Simulation summary

r²SCAN+rVV10 run on ZnF₂(110) with a single ZnF₂ unit added, ligand transfer F* + SiHCl(CH3)2 → Cl* + SiHF(CH3)2, which hands Cl to the added Zn atom (originally bonded to 5 F), periodic surface cell, 1.65 nm² in area (remark: the product has a lower form) finished: d_Cl-Zn (new bond, product) = 2.09 Å